[r²SCAN] La-Pd-Zn compound LaPd2Zn5 in Immm, orthorhombic: Pd NQCC (absolute value) = 41.8 MHz, highest zero-field quadrupole resonance frequency of the Pd nuclei = 11.6 MHz
[r²SCAN+rVV10 shifted to the HSE06 gap] C16H19BrO3S in P-1, triclinic: index of refraction at 36° to the b-axis for a wavelength of 589 nm = 1.61, n(589 nm) at 50° from the a axis = 1.82, refractive index at 36° from [001] at a wavelength of 589 nm = 1.94
[r²SCAN] Ru4Pt3 in I4/mmm: formation energy per atom = -0.03 eV atom⁻¹
[r²SCAN] Sr-Rh compound SrRh in P63/mmc, hexagonal: absorption cross section per particle volume (C_abs/V) for a small sphere immersed in water, 400 to 700 nm = 13 μm²/μm³, absorption cross section per particle volume (C_abs/V) for a small sphere immersed in water, 700 to 1350 nm = 4.2 μm²/μm³
[r²SCAN] Ni-Cu-Zn compound NiCu5Zn2 in Pbam, orthorhombic: number of 3d electrons per nickel atom in filled states = 9.0, Ni 3d-band center vs. EF (occupied states) = -1.60 eV, number of 3d electrons per copper atom in filled states = 9.8, Cu 3d-band center vs. EF (occupied states) = -3.25 eV, number of 3d electrons per zinc atom in filled states = 10, Zn 3d-band center vs. EF (occupied states) = -7.65 eV
[r²SCAN] Ge1 Rh1 Te1 in P21/c, monoclinic: first-neighbor distance r(Rh–Ge) = 2.45 Å, first-neighbor distance r(Rh–Te) = 2.68 Å
[r²SCAN shifted to the HSE06 gap] Na3PaGe2S6 in C2/m: computed absorption onset energy minus bandgap = 0.40 eV, direct absorption onset at α = 10 μm⁻¹ = 3.07 eV, α_dir(589 nm) = 0.00 per μm, ideal solar conversion efficiency of a 0.5 micron thick PV cell without phonon-assisted absorption = 9.1 %
[r²SCAN+rVV10] K3Pr2TmTe6 in C2/m: electron density-of-states effective mass = 1.4 m₀, effective density of states in the conduction band at 300 K = 4e+19 cm^-3, energy offset of the second conduction band from the first = 0.16 eV, mh* = 0.55 m₀, hole DOS effective mass = 0.98 m₀, valence band effective density of states Nv at 300 K = 2.4e+19 cm^-3
[r²SCAN] Sr-Mg compound SrMg in Pm-3m, cubic: CIE 1976 lightness = 82, a* coordinate in CIELAB color space = -6, CIELAB b* = 2, chroma (C*ab) = 7
[r²SCAN] Ca-Pd-Ga compound Ca2Pd4Ga5 in Fmmm, orthorhombic: first-neighbor distance r(Pd–Ga) = 2.54 Å, first-neighbor distance r(Ca–Pd) = 3.09 Å
[r²SCAN] Ni-Ir-Zn compound Ni5IrZn4 in P4/mmm, tetragonal: magnetisation μ0M = 0.16 T, spin polarization P at the Fermi energy = -10 %
[r²SCAN] Ta-Co-Cu compound Ta4CoCu in P4/mcc, tetragonal: density of electronic states at εF = 1.00 per eV per atom